{"formula": "bcc molybdenum", "xc": "DFT (r2SCAN)", "bulk modulus K [GPa]": 272, "experiment": "bulk modulus 272.5 GPa (bcc)"}
{"formula": "Cd1 Mg4 O6 Zn1", "sg": "#8", "xc": "SevenNet-l3i5 (machine-learned potential)", "bulk modulus K [GPa]": 111}
{"formula": "ordered Ba2Zr0.5Ti0.5SnO6", "sg": "#139", "xc": "SevenNet-l3i5 (machine-learned potential)", "bulk modulus K [GPa]": 148}
{"formula": "ordered InSe0.5S0.5", "sg": "#160", "xc": "PBE+D3(BJ)", "bulk modulus K [GPa]": 28}
{"formula": "TiMoNH", "sg": "R3m", "xc": "PET-OMat-S (machine-learned potential)", "bulk modulus K [GPa]": 247}
{"formula": "alpha-quartz GeO2", "sg": "P3121", "xc": "DFT (r2SCAN)", "bulk modulus K [GPa]": 41, "experiment": "bulk modulus 26.5 GPa (quartz structure, isothermal, fitted pressure derivative 16.8, static compression)"}
{"formula": "ordered TaW0.5Mo1.5", "sg": "#38", "xc": "EAM (force field)", "bulk modulus K [GPa]": 251}
{"formula": "ordered GaSb0.25As0.5P0.25", "sg": "#111", "xc": "DFT (PBEsol)", "bulk modulus K [GPa]": 67}
{"formula": "Au1 Bi1 Cu1 Sn1", "sg": "#156", "xc": "DFT (PBE)", "bulk modulus K [GPa]": 73}
{"formula": "cubic perovskite cesium cadmium tribromide", "sg": "#221", "xc": "DFT (PBEsol)", "bulk modulus K [GPa]": 30}
{"formula": "Mg2SnGeO6", "sg": "R3", "xc": "MACE-MPA-0 (machine-learned potential)", "bulk modulus K [GPa]": 150}
{"formula": "ordered In0.75Al0.25Sb0.625As0.375", "sg": "#5", "xc": "MACE-MPA-0 (machine-learned potential)", "bulk modulus K [GPa]": 45}
{"formula": "Cd2HgZnS4", "sg": "Amm2", "xc": "DFT (PBEsol)", "bulk modulus K [GPa]": 64}
{"formula": "CaMgO4", "sg": "P21/c", "xc": "DFT (PBEsol)", "bulk modulus K [GPa]": 113}
{"formula": "titanium orthosilicate", "sg": "#109", "xc": "MACE-MPA-0+D3(BJ) (machine-learned potential)", "bulk modulus K [GPa]": 258}
{"formula": "ordered CsI0.25Br0.75", "sg": "#229", "xc": "DFT (PBE)", "bulk modulus K [GPa]": 11}
{"formula": "ordered In0.5Ga0.5Sb", "sg": "#156", "xc": "SevenNet-l3i5 (machine-learned potential)", "bulk modulus K [GPa]": 35}
{"formula": "ordered Al1.25In0.75NP", "sg": "#8", "xc": "PET-OMat-S (machine-learned potential)", "bulk modulus K [GPa]": 102}
{"formula": "Pb4 Pt1", "sg": "#68", "xc": "PET-OMAD-S (machine-learned potential)", "bulk modulus K [GPa]": 44}
{"formula": "Nb1 O4 V1", "sg": "#113", "xc": "MACE-MPA-0 (machine-learned potential)", "bulk modulus K [GPa]": 186}
{"formula": "MgZn2SiO5", "sg": "P4/nmm", "xc": "rigid-ion Morse (force field)", "bulk modulus K [GPa]": 153}
{"formula": "magnesium metagermanate", "sg": "#8", "xc": "MACE-MPA-0+D3(BJ) (machine-learned potential)", "bulk modulus K [GPa]": 120, "experiment": "MgGeO3 (ilmenite, R-3): bulk modulus 195 GPa (powder, isothermal, diamond anvil cell XRD)"}
{"formula": "S2 Se4 Sn3", "sg": "#146", "xc": "PET-OMat-S+D3(BJ) (machine-learned potential)", "bulk modulus K [GPa]": 34}
{"formula": "NaLiTaNbO6", "sg": "R3", "xc": "SevenNet-0 (machine-learned potential)", "bulk modulus K [GPa]": 97}